{"compound": "Hf₂Te₃", "space_group": "P2₁/m, #11", "method": "r²SCAN", "closest atom–atom distance [angstrom]": 2.837}
{"compound": "Hf2Se3", "space_group": "C2/c", "method": "r²SCAN", "closest atom–atom distance [angstrom]": 2.640}
{"compound": "Br₄HgPb₂", "space_group": "C2/m, #12", "method": "r²SCAN", "closest atom–atom distance [angstrom]": 2.942}
{"compound": "Mg₂S₄SeZn₃", "space_group": "Cm, #8", "method": "HSE06", "closest atom–atom distance [angstrom]": 2.353}
{"compound": "Co₂Ni₃Pt₂", "space_group": "C2/m, #12", "method": "PBEsol", "closest atom–atom distance [angstrom]": 2.499}
{"compound": "Ag₂In₅Sn", "space_group": "Cm, #8", "method": "PBEsol", "closest atom–atom distance [angstrom]": 2.903}
{"compound": "La2Rh2Zn", "space_group": "C2/c", "method": "r²SCAN", "closest atom–atom distance [angstrom]": 2.611}
{"compound": "AgMn₂Pd₆", "space_group": "C2/m, #12", "method": "r²SCAN", "remark": "not the ground state", "closest atom–atom distance [angstrom]": 2.713}
{"compound": "Cd5S2SeTe2", "space_group": "Cm", "method": "HSE06", "closest atom–atom distance [angstrom]": 2.547}
{"compound": "(100) Al₄Cr₃ surface", "space_group": "I4/mmm, #139", "system": "t_film = 6.0 Å", "method": "PBEsol", "remark": "doubtful: the run may have ended in a false, metastable or unconverged electronic or spin state", "closest atom–atom distance [angstrom]": 2.159}
{"compound": "Ge₄SnTe₅", "space_group": "Cm, #8", "method": "PBEsol", "closest atom–atom distance [angstrom]": 2.837}
{"compound": "AsCoHfZr", "space_group": "P2₁/m, #11", "method": "r²SCAN", "closest atom–atom distance [angstrom]": 2.428}
{"compound": "N₃NbTiZr", "space_group": "C2/c, #15", "method": "r²SCAN", "closest atom–atom distance [angstrom]": 2.146}
{"compound": "C₅Ta₄W", "space_group": "C2/m, #12", "method": "r²SCAN", "closest atom–atom distance [angstrom]": 2.176}
{"compound": "BiNiSn₆", "space_group": "C2/m, #12", "method": "r²SCAN", "closest atom–atom distance [angstrom]": 2.519}
{"compound": "GaAlBAs3", "space_group": "Cm", "method": "HSE06", "closest atom–atom distance [angstrom]": 2.078}